Q: What does DFT (r2SCAN) give for tetragonal V2LuLaO8 [I-4m2, #119] ((100) in-plane biaxial strain of -0.8%)?
A: The lattice constant c is 6.338 Å, the density is 5.438 g/cm³, the mean distance to the nearest neighbour is 1.816 Å, the shortest distance from La to its first shell of neighbours is 2.370 Å, the longest distance from La to its first shell of neighbours is 2.532 Å and the strain normal to the (100) plane is 0.451 %.

Task: estimate the evGW0@r2SCAN result for monoclinic CdLi2GeS3Te [Cm, #8].
Answer: theoretical smallest direct gap 3.118 eV